Calculated properties

gas-phase reaction In(OiPr)3 + HF → InF(OiPr)2 + iPrOH by CCSD(T)//PBE0-D3(BJ) (remark: not checked against measurements) => ΔH_rxn at 298 K -14.6 kJ mol⁻¹
gas-phase reaction TiCp(NMe2)3 → TiCpH(NMe2)2 + MeN=CH2 by r²SCAN-D4//PBE0-D3(BJ) (remark: not checked against measurements) => ΔH_rxn at 298 K 178.5 kJ mol⁻¹
gas-phase reaction Si(CH3)3(N(C(CH3)(NCH3))(CH3)) → CH3NC(CH3)NCH2 + SiH(CH3)3 by r²SCAN+rVV10//PBE0-D3(BJ) (remark: not checked against measurements) => ΔrH(298 K) 182.8 kJ mol⁻¹
metathesis reaction NbBr₅ + AlH(CH₃)₂ → NbHBr₄ + Al(CH₃)₂Br in the gas phase by PBE0-D3(BJ)//ωB97X-D3(BJ) (remark: not checked against measurements) => ΔrH(298 K) -74.1 kJ mol⁻¹
gas-phase reaction Al(CH3CH(CH3)O)(CH3)2 + cyclo[CH2SiH2CH2SiH2] → Al(CH2SiH2CH2SiH2OCH(CH3)2)(CH3)2, second reactant: a molecular model of a carbosilane ring of two Si; surface modeled: a low-k organosilicate by PBE0-D3(BJ)//ωB97X-D3(BJ) (remark: not checked against measurements; the new group bends back onto the metal, which a surface may not allow; the bond is only partly broken in the product) => ΔrH(298 K) -125.7 kJ mol⁻¹
gas-phase oxidative addition CuCp + H2 → CuH2Cp by CCSD(T)//ωB97X-D3(BJ) (remark: the same calculation in ωB97M-V missed its lab check on transition metals' reaction enthalpies; a large T1 diagnostic; a species has a lower, rearranged form; a species is a high-lying triplet, not what would really form) => ΔrH(298 K) 239.1 kJ mol⁻¹
gas-phase reaction Si(NCO)4 + H2O → Si(NCO)3(OH) + HNCO by ωB97M(2)//PBE0-D3(BJ) (remark: not checked against measurements) => ΔH_rxn at 298 K -13.7 kJ mol⁻¹
gas-phase reaction Al(iPr-amd)(CH3)2 → Al(CH3CH(CH2)NC(CH3)NCH(CH3)CH3)(CH3) + CH4, iPr-amd: N,N'-diisopropylacetamidinate by RPBE//PBE0-D3(BJ) (remark: not checked against measurements) => ΔrH(298 K) 103.2 kJ mol⁻¹
the gas-phase reaction WI3 → WI2 + I by rev-vdW-DF2//PBE0-D3(BJ) (remark: not checked against measurements) => ΔrH(298 K) 308.2 kJ mol⁻¹
gas-phase reaction WOI3 → WOI2 + I by r²SCAN-D4//PBE0-D3(BJ) (remark: not checked against measurements) => ΔrH(298 K) 250.1 kJ mol⁻¹
gas-phase reaction Al(CH2CHCH2)Cl2 → AlHCl2 + CH2CCH2 by r²SCAN-D4//PBE0-D3(BJ) (remark: not checked against measurements) => ΔrH(298 K) 171.5 kJ mol⁻¹
gas-phase reaction Ta(CH3)3Cl2 → Ta(CH2)(CH3)Cl2 + CH4 by PBE0-D3(BJ) (remark: not checked against measurements) => ΔrH(298 K) 66.7 kJ mol⁻¹, reaction entropy change, ΔSr, at 298 K and 1 bar 155 J/(mol K)
gas-phase reaction SiCl(CH3)3 + Si(NH2)3 → Si(CH3)3 + SiCl(NH2)3, second reactant: a molecular model of a K centre, which is a threefold Si with an unpaired electron; surface modeled: silicon nitride by r²SCAN-D4//ωB97X-D3(BJ) (remark: not checked against measurements) => ΔrH(298 K) -4.7 kJ mol⁻¹
gas-phase reaction MoCl4(NCMe)2 + H2 → MoHCl3(NCMe)2 + HCl, NCMe: acetonitrile by PBE0-D3(BJ) (remark: not checked against measurements) => ΔH_rxn at 298 K 98.3 kJ mol⁻¹, ΔS(298 K, 1 bar) for the reaction 30 J/(mol K)
MoF₆ + SiH₄ → Mo(SiH₃)F₅ + HF (silylation, gas phase) by PBE0-D3(BJ)//ωB97X-D3(BJ) (remark: not checked against measurements) => ΔrH(298 K) 75.4 kJ mol⁻¹
gas-phase reaction cyclo[C(CH2CH3)CH2CH2CHCHCH] → cyclo[C(CH2CH3)CH2CHCHCHCH] + H by ωB97M-V//PBE0-D3(BJ) (remark: not checked against measurements) => ΔrH(298 K) 312.9 kJ mol⁻¹
gas-phase reaction TiH(OEt)3 → Ti(OEt)2 + EtOH by ωB97M-V//PBE0-D3(BJ) (remark: not checked against measurements; unsure, as CCSD(T) disagrees) => ΔH_rxn at 298 K 261.1 kJ mol⁻¹, ΔrG (298 K, 1 bar) 207 kJ mol⁻¹, ΔrG (500 K, 1 bar) 167 kJ mol⁻¹, ΔrG (700 K, 1 bar) 128 kJ mol⁻¹
gas-phase reaction SnMe4 + H2O → SnMe3(OH) + CH4 by r²SCAN-D4//PBE0-D3(BJ) (remark: not checked against measurements) => ΔH_rxn at 298 K -59.3 kJ mol⁻¹
the gas-phase oxidative addition Ru(C2H5)Cp(CO) + CH3OH → RuH(C2H5)(CH3O)Cp(CO) by ωB97M-V//ωB97X-D3(BJ) (remark: this method missed its lab check on transition metals' reaction enthalpies; a species has a lower, rearranged form) => ΔrH(298 K) 61.9 kJ mol⁻¹, free enthalpy of reaction ΔrG at 100 °C and 1 bar 127.1 kJ mol⁻¹, free enthalpy of reaction ΔrG at 200 °C and 1 bar 144.7 kJ mol⁻¹, free enthalpy of reaction ΔrG at 300 °C and 1 bar 162.2 kJ mol⁻¹, free enthalpy of reaction ΔrG at 400 °C and 1 bar 179.4 kJ mol⁻¹
gas-phase ligand exchange Ir(acac)(CO)2 + AlI3 → IrI(CO)2 + Al(acac)I2, acac: acetylacetonate by ωB97M-V//ωB97X-D3(BJ) (remark: not checked against measurements) => ΔrH(298 K) -72.6 kJ mol⁻¹, free enthalpy of reaction ΔrG at 100 °C and 1 bar -81.0 kJ mol⁻¹, free enthalpy of reaction ΔrG at 200 °C and 1 bar -83.1 kJ mol⁻¹, free enthalpy of reaction ΔrG at 300 °C and 1 bar -85.2 kJ mol⁻¹, free enthalpy of reaction ΔrG at 400 °C and 1 bar -87.2 kJ mol⁻¹
gas-phase reaction BH2(NHMe) → BH + MeNH2 by r²SCAN-D4//PBE0-D3(BJ) (remark: not checked against measurements; the program warned about an electronic state) => ΔH_rxn at 298 K 528.9 kJ mol⁻¹
gas-phase abstraction Ru(PhEt)(chd) + OH → Ru(cyclo[CH2CHCHCHCHCH])(PhEt) + H2O, PhEt: ethylbenzene, chd: 1,3-cyclohexadiene by PBE0-D3(BJ)//ωB97X-D3(BJ) (remark: the same calculation in ωB97M-V missed its lab check on transition metals' reaction enthalpies) => ΔrH(298 K) -129.7 kJ mol⁻¹
gas-phase reaction Rh(EtCp)(CO)2 + H2 → RhH(CO)2 + EtCpH by ωB97M(2)//PBE0-D3(BJ) (remark: not checked against measurements) => ΔH_rxn at 298 K 210.1 kJ mol⁻¹
gas-phase reaction Bi(OtBu)3 + H2O → Bi(OH)(OtBu)2 + tBuOH by PBE0-D3(BJ) (remark: not checked against measurements) => ΔH_rxn at 298 K 1.4 kJ mol⁻¹, ΔS(298 K, 1 bar) for the reaction 37 J/(mol K)
gas-phase reaction Rh(cod)Cp → RhCp + cod, cod: 1,5-cyclooctadiene by r²SCAN+rVV10//PBE0-D3(BJ) (remark: not checked against measurements) => ΔrH(298 K) 391.3 kJ mol⁻¹
the gas-phase protolysis Rh(C2H4)2(acac) + HCl → Rh(C2H4)2Cl + Hacac, Hacac: acetylacetone (enol), acac: acetylacetonate by ωB97M-V//ωB97X-D3(BJ) (remark: this method missed its lab check on transition metals' reaction enthalpies) => ΔrH(298 K) 57.6 kJ mol⁻¹, free enthalpy of reaction ΔrG at 100 °C and 1 bar 36.3 kJ mol⁻¹, free enthalpy of reaction ΔrG at 200 °C and 1 bar 30.5 kJ mol⁻¹, free enthalpy of reaction ΔrG at 300 °C and 1 bar 24.8 kJ mol⁻¹, free enthalpy of reaction ΔrG at 400 °C and 1 bar 19.2 kJ mol⁻¹
MoF₄ + HF abstraction channel of the gas-phase H + MoF₅ reaction by PBE0-D3(BJ)//ωB97X-D3(BJ) (remark: the same calculation in ωB97M-V missed its lab check on transition metals' reaction enthalpies) => ΔrH(298 K) -168.1 kJ mol⁻¹
B(CH₃)₃ + SiH₄ → CH₃B(CH₃)SiH₃ + CH₄ (silylation, gas phase) by CCSD(T)//ωB97X-D3(BJ) (remark: not checked against measurements) => ΔrH(298 K) 26.4 kJ mol⁻¹
gas-phase reaction RuCp2 + H2 → RuCpH + CpH by ωB97M(2)//PBE0-D3(BJ) (remark: not checked against measurements) => ΔH_rxn at 298 K 392.3 kJ mol⁻¹
gas-phase reaction VOCl3 + NH3 → VOCl2(NH2) + HCl by CCSD(T)//PBE0-D3(BJ) (remark: not checked against measurements) => ΔH_rxn at 298 K 18.3 kJ mol⁻¹
gas-phase reaction Ga(vinyl)3 → GaH(vinyl)2 + C2H2 by PBE0-D3(BJ) (remark: not checked against measurements) => ΔH_rxn at 298 K 187.4 kJ mol⁻¹, ΔS(298 K, 1 bar) for the reaction 143 J/(mol K)
gas-phase reaction vtms → Si(CH3)2(CHCH2) + CH3, vtms: vinyltrimethylsilane, SiC5H12 by PBE0-D3(BJ) => ΔrH(298 K) 362.9 kJ mol⁻¹, reaction entropy change, ΔSr, at 298 K and 1 bar 171 J/(mol K)